Simulation summary

Task: estimate the WC result for Co1 Fe3 Mn3 Pt1 in P4mm, No. 99.
Answer: density of states within about 0.2 eV of the Fermi level 1.500 states/eV per atom, spin polarisation near the Fermi level -17.66 % and largest spin moment on one atom 3.081 μB

Q: What does MS2 give for Pb in Im-3m (-0.5% uniaxial strain along [001])?
A: The density of states within about 0.2 eV of the Fermi level is 0.589 states/eV per atom and the mean Fermi velocity is 13.35 10⁵ m/s.

Task: estimate the DFT (PBEsol) result for hcp Ru in P63/mmc (+1.12% shear strain between [1-100] and [0001]).
Answer: density of states within about 0.2 eV of the Fermi level 0.790 states/eV per atom, mean Fermi velocity 6.596 10⁵ m/s, energy relative to the unstrained cell 1.095 meV/atom and shear stress 2.339 GPa

Task: estimate the DFT (r2SCAN) result for C2 Cu3 Pd3 in R32, No. 155 (in the Cu3Ni3C2 lattice).
Answer: density of states within about 0.2 eV of the Fermi level 0.393 states/eV per atom

Task: estimate the SCAN result for cubic PbVO3.
Answer: density of states within about 0.2 eV of the Fermi level 0.313 states/eV per atom, spin polarisation near the Fermi level 99.97 % and largest spin moment on one atom 1.044 μB

Task: estimate the hybrid DFT (HSE06) result for Al1 In1 Pt1 in P4/nmm, No. 129 (uniaxial [100] strain of +0.75%).
Answer: density of states within about 0.2 eV of the Fermi level 0.339 states/eV per atom, energy relative to the unstrained cell 0.185 meV/atom and uniaxial stress, positive in tension 0.427 GPa

Task: estimate the DFT (PBEsol) result for Ag2 In2 Mg1 Sr1 in P-3m1, No. 164.
Answer: density of states within about 0.2 eV of the Fermi level 0.428 states/eV per atom

Q: What does DFT (PBEsol) give for FeN in F-43m (on the lattice of ZnN)?
A: The density of states within about 0.2 eV of the Fermi level is 0.909 states/eV per atom, the mean Fermi velocity is 2.879 10⁵ m/s, the shear modulus (Hill average) is 66.00 GPa, the Young's modulus (Hill average) is 157.8 GPa, the elastic constant C11 is 169.2 GPa and the elastic constant C12 is 45.11 GPa.

Q: What does r2SCAN+D3(BJ) give for ordered Ta3Te1.5S0.5 in Amm2, No. 38 (under 2 GPa pressure) (remark: doubtful)?
A: The density of states within about 0.2 eV of the Fermi level is 0.596 states/eV per atom.

Task: estimate the hybrid DFT (HSE06) result for Sc6C in P-31m.
Answer: density of states within about 0.2 eV of the Fermi level 0.952 states/eV per atom, shear modulus (Hill average) 29.49 GPa, Young's modulus (Hill average) 76.09 GPa, elastic constant C11 122.7 GPa, elastic constant C12 46.97 GPa and elastic constant C13 14.60 GPa

Task: estimate the MS1 result for Ir2GaB in Cmcm.
Answer: density of states within about 0.2 eV of the Fermi level 0.277 states/eV per atom

Q: What does DFT (r2SCAN) give for Co2 Ga1 Mn4 Si1 in P-4m2, No. 115 ((001) in-plane biaxial strain of +2.4%, no out-of-plane cell relaxation) (remark: doubtful: the run may have ended in a false, metastable or unconverged electronic or spin state)?
A: The density of states within about 0.2 eV of the Fermi level is 0.789 states/eV per atom, the spin polarisation near the Fermi level is -45.09 % and the largest spin moment on one atom is 3.249 μB.

Task: estimate the hybrid DFT (HSE06) result for C4 Nb2 Ti1 W1 in P3m1, No. 156.
Answer: density of states within about 0.2 eV of the Fermi level 0.441 states/eV per atom

Task: estimate the WC result for ScLi4Sn in F-43m.
Answer: density of states within about 0.2 eV of the Fermi level 0.843 states/eV per atom

Q: What does MS-B86bl give for Fe3 Rh1 in Pmmn, No. 59?
A: The density of states within about 0.2 eV of the Fermi level is 1.597 states/eV per atom, the spin polarisation near the Fermi level is -8.11 % and the largest spin moment on one atom is 2.540 μB.

Q: What does TPSS give for Ta4 V3 in P6/mmm, No. 191?
A: The density of states within about 0.2 eV of the Fermi level is 1.051 states/eV per atom.

Q: What does HSE03+SOC give for Al5 Rh2 Ti1 in Cm, No. 8?
A: The density of states within about 0.2 eV of the Fermi level is 0.406 states/eV per atom.

Q: What does DFT (r2SCAN) give for Au5In2Sn in I4/mmm (remark: doubtful)?
A: The density of states within about 0.2 eV of the Fermi level is 0.290 states/eV per atom.

Task: estimate the DFT-LDA result for Rh3 V1 in Pm-3m, No. 221.
Answer: density of states within about 0.2 eV of the Fermi level 0.575 states/eV per atom and mean Fermi velocity 5.011 10⁵ m/s

Q: What does optB88-vdW give for B1 In4 P5 in R3m, No. 160?
A: The density of states within about 0.2 eV of the Fermi level is 0.033 states/eV per atom.

Task: estimate the r2SCAN+SOC result for L10 AuCu in P4/mmm, No. 123 (ε_biax = -3% in the (100) plane).
Answer: density of states within about 0.2 eV of the Fermi level 0.259 states/eV per atom, mean Fermi velocity 11.63 10⁵ m/s and mean in-plane stress, positive in tension -1.147 GPa

Task: estimate the hybrid DFT (HSE06) result for tetragonal Mo2B in I4/mcm (+1% uniaxial strain along [001]).
Answer: density of states within about 0.2 eV of the Fermi level 0.466 states/eV per atom

Q: What does DFT (r2SCAN) give for Rb2LiCdF6 in Fm-3m (+1% biaxial strain in the (001) plane)?
A: The density of states within about 0.2 eV of the Fermi level is 0.734 states/eV per atom, the energy relative to the unstrained cell is 0.419 meV/atom and the mean in-plane stress, positive in tension is 0.702 GPa.

Task: estimate the DFT (PBEsol) result for CrCo in P-6m2.
Answer: density of states within about 0.2 eV of the Fermi level 1.228 states/eV per atom, mean Fermi velocity 3.046 10⁵ m/s and energy relative to the P4/mmm structure 73.03 meV/atom